Computed values

r2SCAN+rVV10 gives polar orthorhombic (Pca21) HfO₂ with Ce on 12.5% of the cation sites ((111)-oriented film at -2% biaxial strain, single Hf₂₈Ce₄O₆₄ special quasirandom structure) a density (ρ) of 10.219 g/cm^3 and an effective polar phonon frequency of 303 1/cm.
transition-state theory on r2SCAN+rVV10 gives HfCl4 adsorbed on clean Ru(10-10) (0.92 nm² supercell, gas pressure 10 Pa) (remark: r2SCAN+rVV10's magnetism here may be an artefact) a log10 θeq of the intact molecule at 250 °C, neglecting reactions of 0.0.